compound & space group & case & method & remark & electron affinity χ [eV] \\
\hline
Rb2LiRhH6 & P-3m1 & (11-20)-oriented surface, 8.9 Å thin film & DFT (LDA) & - & 2.32 \\
Li4UO5 & I4/m & (1 1 0)-oriented surface, 9.5 Å thin film & PBEsol+SOC & - & 3.35 \\
MgBeZnTe3 & P3m1 & (11-20)-oriented surface, 6.4 Å thin film & MS0 & - & 3.50 \\
Rb2RuCl4Br2 & I4/mmm & (1 0 0)-oriented surface, 3.6 Å thin film & r2SCAN+SOC & - & 5.45 \\
Mg2HgS3 & Fdd2 & (0 1 0)-oriented surface, 6.1 Å thin film & DFT-PBEsol & - & 3.83 \\
Cs2TlSb & Imm2 & (1 0 0)-oriented surface, 11.5 Å thin film & HLE16 & - & 1.71 \\
Ag2Zn2TeO6 & C2/m & (010) surface, 9.2 Å film & DFT-PBEsol & - & 4.41 \\
MgPb2S2Se & P3m1 & (11-20)-oriented surface, 8.1 Å thin film & DFT-PBEsol & - & 3.41 \\
In4P3Sb & - & (11-20) film, about 11 Å thick ({110} on the underlying cubic axes) & DFT-PBEsol & - & 4.14 \\
Ga2SnTe & I-42d & (1 1 0)-oriented surface, 13.1 Å thin film & DFT-PBEsol & - & 4.05 \\
YHBrI & R3m & 2D sheet, thickness of 3 layers & HSE06+D3 & doubtful & 2.91 \\
IrSF & - & 2D sheet & DFT-HSE06 & doubtful & 3.56 \\
Rb4GaI5 & I4 & (110) surface, 15.9 Å film & DFT-HSE06 & - & 1.09 \\
Cd2ZnSe3 & P31m & (10-10) surface, 6.3 Å film & WC & - & 3.74 \\
SrBeAsH & P3m1 & (11-20)-oriented surface, 9.9 Å thin film & DFT-r2SCAN & - & 2.64 \\
Mg2Cd3SSe4 & R3m & (11-20) surface, 6.3 Å film & DFT-HSE06 & - & 3.53 \\
ZrPtSSe3 & - & Sn substituting for Zr in a sheet, site fraction 1/6 & DFT-HSE06 & doubtful & 4.60 \\
MnPt3O8 & - & Cr substituting for Pt in a sheet, site fraction 1/9 & DFT-r2SCAN & - & 7.13 \\
BaHAt & P4/nmm & (1 0 0)-oriented surface, 11.8 Å thin film & DFT-HSE06 & - & 1.46 \\
In4AlAsSb4 & Imm2 & (100) surface, 9.0 Å film & vdW-DF & - & 3.82 \\
Ag2GeTe3 & Imm2 & (1 0 0)-oriented surface, 8.9 Å thin film & DFT-HSE06 & - & 4.34 \\
K2CaBr4 & - & (100) film, about 12 Å thick (on the ordered crystal's own axes), with I for the outermost Br & DFT (LDA) & - & 2.31 \\
Cu2ZnI4 & I-42m & (1 0 1)-oriented surface, 5.3 Å thin film & DFT-r2SCAN & - & 2.64 \\
BaZnSe2 & Pnma & (001) surface, 15.2 Å film & DFT-PBEsol & - & 3.42 \\
Si4CGe3 & I-42m & (100) surface, 7.9 Å film & DFT-HSE06 & - & 4.74 \\
SnAu2F8 & P-1 & 2D sheet, thickness of 2 layers & HISS & - & 6.89 \\
ordered Mg0.5Zn0.5SiO3 & C2/c & (0 0 1)-oriented surface, 5.0 Å thin film & HISS & - & 2.20 \\
Ag2CrGaF8 & Cmmm & (0 1 0)-oriented surface, 7.6 Å thin film & DFT-PBEsol & - & 4.78 \\
Ag2GeSiS4 & Pmn21 & (110) surface, 10.3 Å film & DFT-PBEsol & - & 3.71 \\
RbK2Bi & P-6m2 & (11-20) surface, 15.4 Å film & DFT-HSE06 & - & 2.49 \\
scandium(III) selenide & P2_1/m & (0 1 0)-oriented surface, 3.8 Å thin film & DFT-r2SCAN & - & 4.21 \\
NaFeGe2O6 & C2/c & (0 0 1)-oriented surface, 5.3 Å thin film & DFT-r2SCAN & not the ground state & 5.72 \\